According to ωB97X-D3(BJ), the ligand redistribution Ta(CH<sub>3</sub>)<sub>2</sub>Br<sub>3</sub>(g) + Al(CH<sub>3</sub>)<sub>3</sub>(g) → Ta(CH<sub>3</sub>)<sub>3</sub>Br<sub>2</sub>(g) + Al(CH<sub>3</sub>)<sub>2</sub>Br(g) has a r_Ta–C (new bond in product 1) of 2.14 Å, a Mayer bond order of the new Ta-C bond in the first product of 1.11, a net atomic charge of Ta in the first product by Hirshfeld partitioning of 0.65 e, a d(Al–Br) of the new bond in the second product of 2.27 Å, a Mayer's bond order for the new aluminum-bromine bond in the second-listed product of 1.12 and a q<sub>Hirshfeld</sub>(Al) in product 2 of 0.55 e. According to ωB97X-D3(BJ), the protolytic elimination of CH<sub>4</sub> from Ta(CH<sub>3</sub>)<sub>3</sub>Cl<sub>2</sub> + N<sub>2</sub>H<sub>4</sub> to form Ta(NH<sub>2</sub>NH)(CH<sub>3</sub>)<sub>2</sub>Cl<sub>2</sub> in the gas phase has a r(Ta–C) of the reacting bond in the first reactant of 2.14 Å, a MBO(Ta–C) for the reacting bond in the first reactant of 1.10, an atomic charge of Ta in the first reactant from Hirshfeld population analysis of 0.68 e, a H–N bond length (reacting bond, second reactant) of 1.02 Å and a Mayer bond order in reactant 2 of the H–N bond involved in the reaction of 0.99.